Calculated properties

formula; space group; case; method; result
RuB2; Pmmn; (100) surface, 5.7 Å film; PBEsol; work function 5.1 eV
TiC (titanium carbide); -; (001) film, slab thickness of about 9 Å; PBE; electronic DOS in a window of about ±0.2 eV centered on the Fermi energy 0.173 states/eV per atom
ordered Zn0.75Cd0.25S0.75Se0.25; Cm, monoclinic; -; PBEsol; "Zn–neighbour distance averaged over the 4 closest atoms 2.370 Å; Cd–neighbour distance averaged over the 4 closest atoms 2.511 Å"
ordered Mg0.5Zn0.5SnO3; R3, rhombohedral; neutral zinc vacancy defect, calculated in a cell of 40 atoms; PBE; "total magnetic moment per cell 2 μB; largest on-site spin moment 0.241 μB"